We ran r²SCAN on GdBiV5O14(PO4) (P1) and found that its formation energy is -2.5 eV per atom.
We ran GGA-PBEsol on Sc3C2 (Fddd) and found that its formation energy is -0.5 eV per atom.
We ran r²SCAN+rVV10 on GeAs4Se8 (F-43m) and found that its formation energy is -0.1 eV per atom.
When RbHf2S4 (P2_1/m) is calculated with r²SCAN, the formation energy is -1.8 eV per atom.
We ran GGA-PBEsol on scheelite ZrGeO4 and found that its formation energy is -2.6 eV per atom.
We ran HSE on K4OS (Pnna) and found that its formation energy is -1.0 eV per atom.
When Ta3SbSe3 (P63/m) is calculated with r²SCAN+rVV10, the formation energy is -0.6 eV per atom.
When ZnHf(BO3)2 (R-3) is calculated with HSE, the formation energy is -2.6 eV per atom.